DFT results

r²SCAN + Kubo-Greenwood on PBEsol geometries predicts that Ta₇₂Si₁₈N₁₀ (amorphous) (melt-quenched, static structure) (remark: this method missed its lab check on glasses; quenched so fast that a real film may be bonded otherwise; a learned potential made the glass) has a residual resistivity of 189 μΩ cm.